{"compound": "α-quartz SiO2", "space_group": "P3_221", "system": "N_{O}–As_{Si} center, charge -1, spin 1/2, about C1 symmetry, nucleus: O with 2 Si at 1.60 to 1.61 Å, 4.4 Å from the atom with the most spin", "method": "PBEsol on HSE06 geometries", "remark": "this charge is never the stable one", "¹⁷O isotropic hyperfine coupling constant [MHz]": -11.0, "uniaxial hyperfine constant b of the oxygen-17 nucleus (A∥ = a + 2b) [MHz]": -1.04, "¹⁷O quadrupolar coupling constant CQ [MHz]": -5.08, "∫(ρ↑ − ρ↓) dV over the atom's Voronoi cell [electrons]": 0.008}
{"compound": "monoclinic HfO2", "space_group": "P2_1/c", "system": "H_{i}–Mg_{Hf} center, charge 0, spin 1/2, about C1 symmetry, nucleus: O with 3 Hf at 2.08 to 2.15 Å and 1 O at 2.34 Å, 2.34 Å from the atom with the most spin", "method": "DD-PBE0 on HSE06 geometries", "remark": "this charge is never the stable one", "¹⁷O isotropic hyperfine coupling constant [MHz]": -38.6, "uniaxial hyperfine constant b of the oxygen-17 nucleus (A∥ = a + 2b) [MHz]": -39.9, "¹⁷O quadrupolar coupling constant CQ [MHz]": -3.48, "∫(ρ↑ − ρ↓) dV over the atom's Voronoi cell [electrons]": 0.240}
{"compound": "alpha-Al2O3", "system": "La_{Al}, charge +2, spin 1, about C1 symmetry, nucleus: O with 3 Al at 1.87 to 1.95 Å, 1 O at 2.10 Å and 1 La at 2.23 Å, 2.1 Å from the atom with the most spin", "method": "DD-PBE0 on HSE06 geometries", "¹⁷O isotropic hyperfine coupling constant [MHz]": -40.2, "uniaxial hyperfine constant b of the oxygen-17 nucleus (A∥ = a + 2b) [MHz]": -31.4, "¹⁷O quadrupolar coupling constant CQ [MHz]": -5.58, "∫(ρ↑ − ρ↓) dV over the atom's Voronoi cell [electrons]": 0.365}
{"compound": "InGaZnO4", "space_group": "P2/m", "system": "V_{Ga}, Ga and Zn ordered in rows, charge 0, spin 1/2, about C1 symmetry, nucleus: O with 1 O at 1.32 Å and 1 In at 2.34 Å, part of the defect and with the most spin", "method": "DD-PBE0 on HSE06 geometries", "remark": "the state is in doubt", "¹⁷O isotropic hyperfine coupling constant [MHz]": -50.8, "uniaxial hyperfine constant b of the oxygen-17 nucleus (A∥ = a + 2b) [MHz]": -90.3, "¹⁷O quadrupolar coupling constant CQ [MHz]": 17.4, "∫(ρ↑ − ρ↓) dV over the atom's Voronoi cell [electrons]": 0.524}
{"compound": "anatase TiO2", "system": "V_{O}–Al_{Ti} center, charge +2, spin 1/2, about C1 symmetry, nucleus: O with 3 Ti at 1.93 to 1.99 Å, 2.71 Å from the atom with the most spin", "method": "PBEsol on HSE06 geometries", "remark": "the defect's images may have set the spin's place", "¹⁷O isotropic hyperfine coupling constant [MHz]": -6.76, "uniaxial hyperfine constant b of the oxygen-17 nucleus (A∥ = a + 2b) [MHz]": -10.2, "¹⁷O quadrupolar coupling constant CQ [MHz]": -1.11, "∫(ρ↑ − ρ↓) dV over the atom's Voronoi cell [electrons]": 0.065}